With PET-OMat-S (machine-learned potential), we obtain for Ta3V2 (space group I4/mmm) (remark: without LO-TO splitting) a maximum zone-center phonon frequency (no LO-TO splitting) of 210 cm⁻¹.